With DFT-LDA, we obtain for the perovskite polymorph of LaErO<sub>3</sub> (stress-free, space group Pnma, pseudocubic axes a ≤ b ≤ c) (remark: not checked against measurements) an average bond angle at anions shared by neighboring octahedra of 140.3 deg and a max(abs(α − 90°), abs(β − 90°), abs(γ − 90°)) of 1.9 deg. Calculations on Ca-doped SrTiO<sub>3</sub> perovskite (4 Ca replacing Sr per 8 f.u.) (one quasi-random cell, (001) film at +2% biaxial strain, space group Pm, pseudocubic axes a ≤ b) with r²SCAN+rVV10 (remark: not checked against measurements; the perovskite cell's tilts and polarity may come from its cation order; for one orientation of the dopants) yield an average bond angle at anions shared by neighboring octahedra of 160.4 deg.